Simulation summary

Formula & Symmetry & System & Functional & Lowest optical phonon at the zone centre (negative if imaginary) [cm⁻¹] \\
\hline
Mg7La & P4/mmm & +2% biaxial strain in the (001) plane & r²SCAN & 50.12 \\
Nd2VCrO6 & P4/mmm & - & SevenNet-l3i5 (machine-learned potential) & -97.06 \\